## TaSiC2 (P3m1)
PBE results
near-Fermi-level density of states (DOS, window half-width ≈ 0.4 eV): 0.330 states/eV per atom

## FeB-type YNi (Pnma), (010) surface, 6.1 Å film
PBEsol results
average distance from each atom to its closest neighbor: 2.579 Å
extent of the slab's atomic coordinates along the surface normal: 3.959 Å
minimum distance between any two atoms: 2.398 Å